DFT results

The (010) surface of FeSbSe [P2_1/c] (12.1-Å-thick slab) was studied in r2SCAN+rVV10 (remark: doubtful: it includes the strain energy of another functional's geometry), where its surface energy equals 1.23 J/m2.

Within HISS+SOC, the (110) surface of cubic Rb3Bi (15.8-Å-thick slab) (remark: doubtful: it includes the strain energy of another functional's geometry) is found to have a surface energy of 0.20 J/m2.

The (001) surface of ordered K0.5Li0.5CuBr2 [I222] (8.3-Å-thick slab) was studied in PET-MAD-S 1.6 (machine-learned potential), where its surface energy equals 0.10 J/m2.

The (001) surface of RuAl2 [Fddd] (11.0 Å film) was studied in DFT (PBEsol), where its surface energy equals 2.12 J/m2.

The (100) surface of CsPbBr3 [Cmcm] (6.7-Å-thick slab) was studied in PET-OMat-S (machine-learned potential), where its surface energy equals 0.17 J/m2.

Within DFT (r2SCAN), the (110) surface of FeSi2 [P4/mmm] (9.5 Å film) is found to have a surface energy of 1.88 J/m2.

The (100) surface of TiNi2Al5 [I4/mmm] (5.9-Å-thick slab) was studied in PET-OMat-S (machine-learned potential), where its surface energy equals 1.67 J/m2.

Within DFT (PBEsol), the (110) surface of Au2Zn2Al [Cmc2_1] (12.5-Å-thick slab) (remark: doubtful: the cells may differ in a second way, such as a distortion that only some of them made, so their differences needn't come from the stated change) is found to have a surface energy of 1.13 J/m2.

The (10-10) surface of U2Ni3Al [P6_3/mmc] (13.4-Å-thick slab) was studied in SevenNet-0 (machine-learned potential), where its surface energy equals 1.45 J/m2.

The (110) surface of V5Pd [C2/m] (11.4 Å film) was studied in hybrid DFT (HSE06) (remark: doubtful: it includes the strain energy of another functional's geometry), where its surface energy equals 2.61 J/m2.

Within DFT (r2SCAN), the (100) surface of ordered Hf0.2Ti0.8C [I4/m] (10.3-Å-thick slab) is found to have a surface energy of 2.54 J/m2.

The (010) surface of AuCuF6 [P21/c] (5.5 Å film) was studied in SevenNet-0 (machine-learned potential), where its surface energy equals 0.31 J/m2.